r2SCAN+U gives CoK₂O₄Zr [I4̄] an energy of formation of -2.32 eV per atom.
r2SCAN+U+rVV10 gives AuCs₂F₈Mn [P1̄] an energy of formation of -2.44 eV per atom.